DFT results

Task: estimate the optB88-vdW on rev-vdW-DF2 geometries result for an ordered monolayer of the thiol C12H10S (R-SH → RS* + ½ H2, R = biphenyl-4-yl) on clean Cu(100) single-crystal surface (grafting density 5.26 molecules/nm², 2 per simulation cell) (remark: this kind of calculation missed its lab check; without the metal adatoms that real thiolates bind; such changes were mostly too negative; noisy by about 0.05 eV).
Answer: change in work function on coating -1.52 eV

Task: estimate the optB88-vdW on rev-vdW-DF2 geometries result for an ordered monolayer of the phosphonic acid C11H25O3P (R-PO(OH)2 → RPO3H* + H*, R = undecyl, H* on a surface anion) on α-Al₂O₃ (surface orientation (0001), no adsorbates) (grafting density 2.56 molecules/nm², 1 per simulation cell) (remark: this kind of calculation missed its lab check; such changes were mostly too negative; protons moved, so the layer isn't quite the equation's product; includes a rearrangement of the surface).
Answer: change in work function on coating (the step in the vacuum level, with no band bending) -0.36 eV